Computed values

RPBE//r²SCAN+rVV10 gives the ligand transfer O* + SF4 → O-SF3* + F*, which hands F to a top Co atom (originally bonded to 5 O) on (100)-oriented CoO with a clean surface (periodic surface cell, 1.42 nm² in area) (remark: not checked against measurements; includes a rearrangement of the surface) a reaction energy referenced to the separated reactants of -0.32 eV. ωB97M-V/SMD//B3LYP-D4 predicts that the aqueous cleavage of the Si-Ge bond of Si(OH)2-Ge on an edge of a ten-atom cage cut from silicon and capped with H, as on a (100) face, with Si elsewhere (a cluster model of SiGe) by water (3 additional explicit water molecules, pure water, associative mechanism) (remark: this method missed its lab check; the change with temperature is unreliable; ωB97M-V's barriers for Ge and SiGe are far above those from measured etch rates) has a Gibbs free energy barrier at 80 °C (largest rise from the reactants or any preceding minimum) of 57.6 kJ/mol, a log10 of the reaction rate per bond in 1/s from the Eyring equation for pure water at 80 °C of 4.3, a Gibbs free energy barrier at 160 °C (largest rise from the reactants or any preceding minimum) of 71.5 kJ/mol and a log10 of the reaction rate per bond in 1/s from the Eyring equation for pure water at 160 °C of 4.3. r²SCAN+rVV10 predicts that a rearranged form of amorphous SiO2 with F, after adsorbing 4.1 HF per nm² (1.45 nm² cell) (remark: a rebuilt layer, which a real surface needn't reach; one patch of a glass that a learned potential made) has an average Bader charge before modification on lifted surface O bonded to 1 added H of -1.68 e, an average Bader charge after modification on lifted surface O bonded to 1 added H of -1.49 e, a mean intact O–Si back-bond length prior to modification for a raised surface O atom that binds 1 added H of 1.602 angstrom and an O–Si bond length following modification, averaged over the intact back bonds of raised surface O bonded to 1 added H of 1.613 angstrom. ωB97X-D3(BJ) predicts that an intermediate of the gas-phase ligand exchange Rh(acac)(cod) + AlH(CH3)2 → RhH(cod) + Al(acac)(CH3)2 (singlet, with both the old and the new bonds; acac: acetylacetonate, cod: 1,5-cyclooctadiene) has a relative entropy at 298 K and 1 bar (vs. separated reactants) of -180.0 J/(mol K), a Rh–Al distance for the extra bond between the two reactants of 2.67 angstrom, a Mayer bond order for the additional inter-reactant Rh-Al bond of 0.25 and a Σq_Hirshfeld (atoms of reactant 1) of 0.16 e.